r2SCAN on HSE06 geometries predicts that substitutional Cr on the B site in c-boron nitride (charge -2, spin 5/2, about Td symmetry, nucleus: B with 4 N at 1.48 to 1.59 Å, 2.58 Å from the atom with the most spin, mean of 12 alike) has a boron-11 quadrupole coupling constant (QCC) of -0.79 MHz and a site spin magnetisation (Voronoi-cell integration) of 0.038 electrons.